Computed values

DFT-r2SCAN run on tetragonal BaIrPdIn2 in P4/nmm, No. 129 finished: bulk resistivity times mean free path along the axis where the product is largest = 29.5 ×10⁻¹⁶ Ω m²
DFT-r2SCAN run on orthorhombic MgAuZn2 in Cmcm, No. 63 finished: bulk resistivity times mean free path along the axis where the product is largest = 18.7 ×10⁻¹⁶ Ω m²
r2SCAN+rVV10 run on Sb3Te in R-3m finished: bulk resistivity times mean free path along the axis where the product is largest = 8.21 ×10⁻¹⁶ Ω m²
DFT-r2SCAN run on YSc2 in C2/m finished: bulk resistivity times mean free path along the axis where the product is largest = 68.0 ×10⁻¹⁶ Ω m²
DFT-r2SCAN run on orthorhombic Sc6Zn2Al in Immm, No. 71 finished: bulk resistivity times mean free path along the axis where the product is largest = 43.2 ×10⁻¹⁶ Ω m²
DFT-r2SCAN run on monoclinic Ag3Au2In2 in C2/m, No. 12 finished: bulk resistivity times mean free path along the axis where the product is largest = 12.4 ×10⁻¹⁶ Ω m²
DFT-r2SCAN run on tetragonal Sc2InAlC in P4/mmm, No. 123 finished: bulk resistivity times mean free path along the axis where the product is largest = 53.9 ×10⁻¹⁶ Ω m²
r2SCAN+rVV10 run on tetragonal Ba10As4O3 in I4/mmm, No. 139 finished: bulk resistivity times mean free path along the axis where the product is largest = 142 ×10⁻¹⁶ Ω m²
DFT-r2SCAN run on trigonal Au7Zn2Al in P3m1, No. 156 finished: bulk resistivity times mean free path along the axis where the product is largest = 12.0 ×10⁻¹⁶ Ω m²
DFT-r2SCAN run on hexagonal Ta2N in P-31m, No. 162 finished: bulk resistivity times mean free path along the axis where the product is largest = 24.1 ×10⁻¹⁶ Ω m²
r2SCAN+rVV10 run on Hf4AsTe5 in C2/m finished: bulk resistivity times mean free path along the axis where the product is largest = 140 ×10⁻¹⁶ Ω m²
DFT-r2SCAN run on orthorhombic HfTi2S in Cmcm, No. 63 finished: bulk resistivity times mean free path along the axis where the product is largest = 22.7 ×10⁻¹⁶ Ω m²
DFT-r2SCAN run on tetragonal PrSi2 in I41/amd, No. 141 finished: bulk resistivity times mean free path along the axis where the product is largest = 14.1 ×10⁻¹⁶ Ω m²
DFT-r2SCAN run on tetragonal HfV2 in I4/mmm, No. 139 finished: bulk resistivity times mean free path along the axis where the product is largest = 16.0 ×10⁻¹⁶ Ω m²
DFT-r2SCAN run on AcRuPN in P4/nmm finished: bulk resistivity times mean free path along the axis where the product is largest = 24.7 ×10⁻¹⁶ Ω m²
DFT-r2SCAN run on tetragonal LaY2In2 in P4/mbm, No. 127 finished: bulk resistivity times mean free path along the axis where the product is largest = 33.1 ×10⁻¹⁶ Ω m²